Computed values

AuRhS2 (space group R-3m), at 300 K; DFT (r2SCAN); frequency below which heat is carried in 100 nm grains (50%): 106 cm-1; frequency below which heat is carried in 100 nm grains (90%): 197 cm-1
BaCoOsO$_6$ (space group P312), at 600 K; r²SCAN+U; frequency below which heat is carried in 100 nm grains (50%): 62 cm-1; frequency below which heat is carried in 100 nm grains (90%): 229 cm-1
Dy$_2$HfS$_5$ (space group Pnma), at 300 K; DFT (r2SCAN); frequency below which heat is carried in 100 nm grains (50%): 54 cm-1; frequency below which heat is carried in 100 nm grains (90%): 129 cm-1
ZnInAsTe (space group R3m), at 300 K; r²SCAN+rVV10; frequency below which heat is carried in 100 nm grains (50%): 50 cm-1; frequency below which heat is carried in 100 nm grains (90%): 106 cm-1